DFT results

[MACE-MPA-0 (machine-learned potential)] AsLa4Sb3Sc4 [Amm2] (remark: without LO-TO splitting): top zone-centre optical mode = 214 1/cm
[r2SCAN+D3(BJ)] C4H12Br4CuN2 [C2/c], at 9 GPa (remark: without LO-TO splitting): top zone-centre optical mode = 3263 1/cm
[DFT-PBEsol] Sr3CaSe4 [Pm-3m] (remark: without LO-TO splitting): top zone-centre optical mode = 161 1/cm
[PET-OMat-S (machine-learned potential)] Cr2Re3 [P4/mmm] (remark: without LO-TO splitting): top zone-centre optical mode = 228 1/cm
[DFT (LDA)] Ir4SnZn3 [I4/mmm] (remark: without LO-TO splitting): top zone-centre optical mode = 240 1/cm
[DFT-PBEsol] Fe2SnZr [Fm-3m] (remark: without LO-TO splitting): top zone-centre optical mode = 242 1/cm
[DFT-PBEsol] CGaOY [P6_3mc] (remark: without LO-TO splitting): top zone-centre optical mode = 641 1/cm
[MACE-MPA-0 (machine-learned potential)] ZrPd2Co [P4/mmm] (remark: without LO-TO splitting): top zone-centre optical mode = 207 1/cm
[EAM (force field)] Ag5CuNi4 [P4/mmm] (remark: without LO-TO splitting): top zone-centre optical mode = 221 1/cm
[SevenNet-l3i5 (machine-learned potential)] B6Mn2Y [Immm] (remark: without LO-TO splitting): top zone-centre optical mode = 924 1/cm
[rVV10] C8H7Cl4N2O2 [P2_1/m] (remark: without LO-TO splitting): top zone-centre optical mode = 3395 1/cm
[MACE-MPA-0 (machine-learned potential)] CuPt3Si6 [R-3m] (remark: without LO-TO splitting): top zone-centre optical mode = 307 1/cm
[EAM (force field)] Al3Cu4 [R3] (remark: without LO-TO splitting): top zone-centre optical mode = 388 1/cm
[PET-OMat-S (machine-learned potential)] HfU2 [P6/mmm] (remark: without LO-TO splitting): top zone-centre optical mode = 134 1/cm
[PET-MAD-S 1.6 (machine-learned potential)] ordered PbGe0.5Si0.5 [R3m] (remark: without LO-TO splitting): top zone-centre optical mode = 357 1/cm
[PET-OMat-S (machine-learned potential)] CuScSe4Sn [Imma] (remark: without LO-TO splitting): top zone-centre optical mode = 261 1/cm